Calculated properties

According to PBEsol on HSE06 geometries, Li on Mg's site next to a vacancy of Mg in MgO in Fm-3m (charge 0, spin 1/2, about C2v symmetry) has a sum of Li atomic spin populations of 0.01 electrons, a sum of Mg atomic spin populations of 0.00 electrons and a sum of O atomic spin populations of 0.99 electrons. According to hybrid DFT (HSE06), Li on Zn's site next to Na on Zn's site in wurtzite ZnO in P63mc (charge -1, spin 1/2, about C1 symmetry) has a sum of Li atomic spin populations of 0.00 electrons, a sum of Na atomic spin populations of 0.01 electrons, a sum of O atomic spin populations of 0.98 electrons and a sum of Zn atomic spin populations of 0.01 electrons.